Simulation summary

crystal	space group	theory	result
Li1 Ni1 O6 Si2	C2/c, #15	r2SCAN+U	total magnetic moment per atom 0.10 μB/atom
CaVO3	P21/c	r2SCAN+U	total magnetic moment per atom 0.00 μB/atom
WAs2	C2/m	r2SCAN+rVV10	crystallographic density D_x 10.96 g/cc; ΔE vs. competing phases 4 meV atom⁻¹; energy of cohesion 4.93 eV atom⁻¹; DOS at the Fermi level 0.34 per eV per atom
MgScGaO4	R3m	r2SCAN	crystallographic density D_x 4.29 g/cc; ΔE vs. competing phases 47 meV atom⁻¹; energy of cohesion 5.80 eV atom⁻¹
Cs2BiInCl6	Fm-3m	HSEsol	calculated band gap 1.54 eV
Bi1 Cl6 Y1	P6̄, #174	r2SCAN+D4	crystallographic density D_x 4.32 g/cc; ΔE vs. competing phases 8 meV atom⁻¹
Li6FeCl8	Fm-3m	r2SCAN+U	formation energy -1.89 eV atom⁻¹
ordered Sr₀.₅Ca₂.₅P₂	P3̄m1, #164	LAK	formation energy -1.30 eV atom⁻¹